Nb3TeI6Br [P3m1, no. 156] by r2SCAN+rVV10 -> V/N 31.6 Å^3/atom
TlNpO4 [C2/c, no. 15] by r²SCAN -> V/N 17.0 Å^3/atom
LiNiPaO4 [Imma, no. 74] by r2SCAN+U -> V/N 12.7 Å^3/atom
Lu13Ni6In [R-3m] by r²SCAN -> V/N 22.0 Å^3/atom
CdVCl4 [C2/m] by r2SCAN+U+rVV10 -> V/N 23.2 Å^3/atom
Rb2BaMgCl6 [P2_1/c, no. 14] by r2SCAN+rVV10 -> V/N 30.4 Å^3/atom
Ba3Sn2Sb4 [C2/c] by r2SCAN+rVV10 -> V/N 39.3 Å^3/atom
Cs2ScV3F12 [R-3m, no. 166] by r2SCAN+U -> V/N 16.6 Å^3/atom